| compound | space group | case | theory | remark | lowest zone-centre optic mode frequency (negative when imaginary) [1/cm] |
|---|---|---|---|---|---|
| Ca3Ag3SbP2 | P-6 | using the Ca3Ag3AsP2 cell parameters | PET-MAD-S 1.6 (machine-learned potential) | - | 73.52 |
| Ti2HfIr2CoAl2 | P-4m2 | - | MACE-MPA-0 (machine-learned potential) | - | 54.31 |
| MnRh2In | P4/mmm | - | PBEsol | - | 130.1 |
| Cd2Zn3Se3Te2 | Cm | - | PET-OMAD-S+D3(BJ) (machine-learned potential) | - | 34.75 |
| Co2CuAl | P4/mmm | - | MACE-MPA-0 (machine-learned potential) | - | 99.23 |
| Lu2Pt2In | P4/mbm | - | SevenNet-0 (machine-learned potential) | - | 31.31 |
| KMn2Br7 | Cmmm | - | PBEsol | not the ground state | -57.37 |
| In2Ga5N6Sb | R3m | - | PET-OMat-S (machine-learned potential) | - | 21.84 |
| Ca3Cr2O7 | I4/mmm | - | PBEsol | not the ground state | 85.47 |
| Y4SeTe5 | C2/m | - | PBEsol | - | 40.67 |
| Ca2BiTaO6 | Fm-3m | - | MACE-MPA-0 (machine-learned potential) | - | -249.8 |
| CuAgPO3 | Pc | - | PBEsol | - | 30.37 |